r²SCAN+rVV10 with HSE06 band edges run on P63/mmc ZrNi3(10-11) on Pmc21 ScAlN2(010) [wurtzite (10-10)] (remark: this method failed a lab check: a barrier's change between two metals on one substrate) finished: Schottky barrier Φn = 2.10 eV, Schottky barrier Φp = 2.11 eV
r²SCAN+rVV10 with HSE06 band edges run on SrSiO3(100) with a Cu2GeTe3(010) overlayer, lattice match 2 (remark: this method failed a lab check: a barrier's change between two metals on one substrate) finished: Schottky barrier Φn = 3.14 eV, Schottky barrier Φp = 3.32 eV
r²SCAN+rVV10 with HSE06 band edges run on BaZnO2(0001) with an Ag3Sn(100) overlayer (remark: this method failed a lab check: a barrier's change between two metals on one substrate) finished: Schottky barrier Φn = 1.73 eV, Schottky barrier Φp = 2.25 eV
r²SCAN with hybrid band edges run on amorphous Ti0.7Hf0.3O2 on 4H-SiC (remark: a learned potential made the glass; this method failed a lab check: barrier for electrons) finished: conduction band offset (Ti0.7Hf0.3O2 relative to 4H-SiC) = -0.222 eV
r²SCAN+rVV10 with HSE06 band edges run on MgPdF6(21-3-2) with a TaC(100) overlayer (remark: this method failed a lab check: a barrier's change between two metals on one substrate) finished: Schottky barrier Φn = 0.556 eV, Schottky barrier Φp = 3.68 eV
r²SCAN+rVV10 with HSE06 band edges run on Fm-3m La(111) on P63/mmc WSe2(0001) (remark: this method failed a lab check: a barrier's change between two metals on one substrate) finished: Schottky barrier Φn = 0.727 eV, Schottky barrier Φp = 0.688 eV
r²SCAN with HSE06 band edges run on W/Ge(100) Schottky contact finished: Schottky barrier Φn = 0.660 eV, Schottky barrier Φp = -0.00712 eV; vs experiment: W on Ge: Schottky barrier for electrons = 0.48 eV (300 K, n-type, highest reported value)
r²SCAN+rVV10 with HSE06 band edges run on Rb2PtCl6(111) with an Ag(100) overlayer, lattice match 2 (remark: this method failed a lab check: a barrier's change between two metals on one substrate) finished: Schottky barrier Φn = 0.569 eV, Schottky barrier Φp = 2.45 eV
r²SCAN+rVV10 with HSE06 band edges run on NaHF2(01-12) with an Ag(110) overlayer (remark: this method failed a lab check: a barrier's change between two metals on one substrate) finished: Schottky barrier Φn = 3.29 eV, Schottky barrier Φp = 6.12 eV
r²SCAN+rVV10 with HSE06 band edges run on Ga2AsP(001) [zincblende (100)] with an Ac(100) overlayer, lattice match 3 (remark: this method failed a lab check: a barrier's change between two metals on one substrate) finished: Schottky barrier Φn = 1.15 eV, Schottky barrier Φp = 0.605 eV
r²SCAN+rVV10 with HSE06 band edges run on monolayer phosphorene in contact with Mg(10-10) (remark: this method failed a lab check: a barrier's change between two contacts, against spectra) finished: Schottky barrier Φn = 0.297 eV, Schottky barrier Φp = 1.22 eV
r²SCAN+rVV10 with HSE06 band edges run on SrCaSn(100) with a Pt(100) overlayer, lattice match 3 (remark: this method failed a lab check: a barrier's change between two metals on one substrate) finished: Schottky barrier Φn = 0.0107 eV, Schottky barrier Φp = 0.608 eV
r²SCAN+rVV10 with HSE06 band edges run on Zr(0001)–Hf-ended SrHfO3(010) interface finished: Schottky barrier Φn = 1.40 eV
r²SCAN+rVV10 with HSE06 band edges run on Sr2GeSe4(010) with a NiSi2(110) overlayer, lattice match 2 (remark: this method failed a lab check: a barrier's change between two metals on one substrate) finished: Schottky barrier Φn = 1.29 eV, Schottky barrier Φp = 1.34 eV
r²SCAN+rVV10 with HSE06 band edges run on Ir(111)–CaSnO3(001) interface finished: Schottky barrier Φn = 1.22 eV
r²SCAN+rVV10 with HSE06 band edges run on rhombohedral MoS2(0001) with a Sm(0001) overlayer (remark: this method failed a lab check: a barrier's change between two metals on one substrate; 4f levels left out) finished: Schottky barrier Φn = 0.498 eV, Schottky barrier Φp = 0.913 eV
r²SCAN+rVV10 with HSE06 band edges run on t-HfO2(101) with a Fe(110) overlayer, lattice match 3 (remark: this method failed a lab check: a barrier's change between two metals on one substrate) finished: Schottky barrier Φn = 2.16 eV, Schottky barrier Φp = 4.14 eV
r²SCAN with HSE06 band edges run on Li/CdS(0001) Schottky contact (remark: this method failed a lab check: a barrier's change between two contacts on one III–V crystal; this method failed a lab check: a barrier's change between two nitrides or other such compounds on Si or Ge) finished: Schottky barrier Φn = -0.292 eV, Schottky barrier Φp = 2.45 eV
r²SCAN+rVV10 with HSE06 band edges run on Pt(111)–SrO-ended SrTiO3(001) interface finished: Schottky barrier Φn = 1.96 eV
r²SCAN+rVV10 with HSE06 band edges run on CuFeO2(01-12) with a rock-salt NbN(100) overlayer (remark: this method failed a lab check: a barrier's change between two metals on one substrate) finished: Schottky barrier Φn = 0.726 eV, Schottky barrier Φp = 0.990 eV
r²SCAN+rVV10 with HSE06 band edges run on BaSiN2(010) with a monoclinic MoO2(10-1) overlayer (remark: this method failed a lab check: a barrier's change between two metals on one substrate) finished: Schottky barrier Φn = 3.72 eV, Schottky barrier Φp = 0.420 eV
r²SCAN+rVV10 with HSE06 band edges run on Ir(111)–NaCl(110) interface finished: Schottky barrier Φn = 3.11 eV
r²SCAN+rVV10 with HSE06 band edges run on Ni(111)–rutile-structured SiO2(100) interface finished: Schottky barrier Φn = 3.61 eV; vs experiment: Ni on SiO2 (amorphous): Schottky barrier for electrons = 3.7 eV (film, thermal oxide on (100) Si, internal photoemission)
r²SCAN with hybrid band edges run on Al0.6Ta0.4O1.9/4H-SiC stack (remark: a learned potential made the glass; this method failed a lab check: barrier for electrons) finished: conduction band offset (Al0.6Ta0.4O1.9 relative to 4H-SiC) = 0.766 eV